DFT results

With r2SCAN, we obtain for an O atom (bonded to 1 In, 1 Ga and 1 Zn; 3.16 Å from the defect) at an O vacancy (charge 0; the missing O was bonded to 3 In and 1 Zn; nearest metals In at 1.4 Å, In at 2.0 Å, In at 2.7 Å, Zn at 2.7 Å and Ga at 3.1 Å) in InGaZnO4 (amorphous, quench rate = 3 K/ps) (remark: not checked against measurements; a learned potential made the glass; it may ionize in a larger cell; with the core hole its sign may differ) an O 1s binding energy shift in the initial-state approximation, relative to the O mean in the pristine film of -0.16 eV and an initial-state contribution to the O 1s binding energy shift, referenced to the same atom with no defect present of -0.01 eV.